We ran HSE06 on a Si atom (bonded to 1 H at 1.46 Å and 3 O at 1.63 to 1.66 Å; 3.8 Å into the amorphous SiO2 from the interface) in a stack of SiO2 on Si(001) (model 4) (remark: one small model of the interface) and found that its q_IAO(Si) in the ground state is 1.55 e.